[DFT (PBEsol)] Cu3Au3Sn2 [P-6m2]: E_f = 0.0 eV atom⁻¹
[HSE06@PBE] Al2PAs [P-4m2], under biaxial strain of -1.2% in the (001) plane: calculated lowest direct bandgap = 2.193 eV
[PET-OMat-S (machine-learned potential)] AuSnTeSe [R3m]: minimum optical phonon frequency ω_min at the Γ point (imaginary modes negative) = 64.14 1/cm
[DFT (PBE)] MgNiO2 [C2/m], +1.5% biaxial strain in the (001) plane (remark: doubtful): largest atomic spin magnetic moment = 1.451 μ_B, energy difference ΔE with respect to the unstrained lattice = 4.217 meV atom⁻¹, average in-plane stress (tensile positive) = 4.668 GPa
[TPSS] Au3Pd3Sn2 [Pm] (remark: doubtful: it includes the strain energy of another functional's geometry): E_f = -0.3 eV atom⁻¹
[DFT-LDA] Sn6S5Se [Amm2], under biaxial strain of -1% in the (001) plane (remark: doubtful: so small a gap may close between the k-points): calculated band gap = 0.1 eV
[PBE+D3] SnGeS2Te2 [Pm], pressure: 1.5 GPa: electronic DOS in a window of about ±0.2 eV centered on the Fermi energy = 0.375 states/eV per atom
[PBE0@PBE] SiC3 [R3m], under biaxial strain of +1.5% in the (0001) plane: calculated band gap = 3.2 eV